Compound, Case, Functional, Remark, Substitutional energy [eV]
B1 LiCl, "Se incorporated on the Cl sublattice (Se_Cl), 1 in 27", PBE+D4, doubtful: it includes the strain energy of another functional's geometry, 3.70